1. KFeCl4 [P21/c], (001) slab, film thickness 14.6 Å: r2SCAN highest spin magnetic moment among all atomic sites 3.900 μ_B
2. FeRhS4 [P21/c], (010) slab, film thickness 11.0 Å: r²SCAN+rVV10 highest spin magnetic moment among all atomic sites 1.006 μ_B
3. K2IrF6 [P-3m1]: r²SCAN+D3(BJ)-ATM highest spin magnetic moment among all atomic sites 0.603 μ_B
4. LiTbSe2 [R-3m]: HLE16 highest spin magnetic moment among all atomic sites 5.423 μ_B